Computed values

DFT-PBE run on Ga3Al2PSb4 in Cm finished: formation energy = -0.19 eV/atom
DFT-PBEsol run on high quartz (SiO₂) (remark: doubtful: it includes the strain energy of another functional's geometry) finished: formation energy = -2.76 eV/atom; vs expt.: SiO2 (α-tridymite): formation enthalpy -909.06 kJ/mol (298 K)
optB88-vdW run on monoclinic S1 Te1 W1 in Pm, free-standing 2D crystal, 1 layer finished: formation energy = -0.33 eV/atom
DFT (LDA) run on tetragonal Ba2 O6 Ti1 Zr1 in P4/mmm finished: formation energy = -3.59 eV/atom
MACE-MPA-0 (machine-learned potential) run on monoclinic Cd3 O8 Sn2 Zn1 in Pm finished: formation energy = -1.49 eV/atom
optB86b-vdW run on orthorhombic Nb1 O8 V3 in Pmm2 (remark: doubtful: it includes the strain energy of another functional's geometry) finished: formation energy = -2.47 eV/atom
DFT (r2SCAN) run on orthorhombic Hf2 N5 Nb2 Ta1 in Imm2 finished: formation energy = -1.49 eV/atom
DFT-PBEsol run on ε-Ag₃Sn in Pmmn finished: formation energy = -0.05 eV/atom; vs expt.: formation enthalpy -16.8 kJ/mol (298 K)
DFT-PBEsol run on half-Heusler YNiBi finished: formation energy = -0.73 eV/atom
DFT (LDA) run on Bi2Br3I3 in Cm, sheet, 1 layer (remark: doubtful: it includes the strain energy of another functional's geometry) finished: formation energy = -0.86 eV/atom
r2SCAN+rVV10 run on LaRhSi3 in I4mm (remark: doubtful: it includes the strain energy of another functional's geometry) finished: formation energy = -0.88 eV/atom
DFT-PBEsol run on monoclinic Au5 In1 Sn6 in C2/m finished: formation energy = -0.16 eV/atom